(11-20)-oriented PbSnSe$_{2}$ surface (space group R-3m), 8.5 Å thin film; HSE06; ionization potential: 4.67 eV
HgS (mercury sulfide) (space group P4$_{2}$/mnm), (100) surface plane, 14.3 Å thin film; r²SCAN+D3(BJ); ionization potential: 5.72 eV [observed: HgS (phase not stated): ionisation energy 5.9 eV (photoelectric threshold)]
(100)-oriented Fr$_{2}$TaOCl$_{5}$ surface (space group I4mm), 3.5 Å thin film; PBEsol; ionization potential: 6.45 eV
(001)-oriented cotunnite-type manganese(II) fluoride surface (space group Pnma), 10.3 Å thin film; HSEsol (remark: not the ground state; doubtful: the cells may differ in a second way, such as a distortion that only some of them made, so their differences needn't come from the stated change); ionization potential: 7.42 eV
HMnCl$_{3}$ (space group P-1), nanosheet, 1-layer; r²SCAN+rVV10 (remark: not the ground state); ionization potential: 6.45 eV
(11-20)-oriented Li$_{2}$BaSrSb$_{2}$ surface (space group P-3m1), 12.1 Å thin film; HSE06; ionization potential: 3.85 eV
Cd2SeTe (space group P4/nmm), (100) surface, 8.3 Å film; r2SCAN; ionization potential: 5.07 eV
(11-20)-oriented CdSnAsSb surface (space group R3m), 4.4 Å thin film; r²SCAN+SOC; ionization potential: 5.20 eV
ZrO$_{2}$ (zirconium dioxide), (110)-oriented film, thickness ≈ 7 Å; r2SCAN; ionization potential: 5.95 eV
(100)-oriented Cs$_{2}$CuAuCl$_{2}$Br$_{4}$ surface (space group I4/mmm), 11.2 Å thin film; HSEsol; ionization potential: 6.49 eV
(100)-oriented Na$_{2}$MgSnSe$_{4}$ surface (space group I-4), 6.9 Å thin film; mTASK; ionization potential: 6.09 eV
(001)-oriented SrCuBiS$_{3}$ surface (space group P2$_{1}$/m), 8.4 Å thin film; PBEsol+D3(BJ); ionization potential: 4.63 eV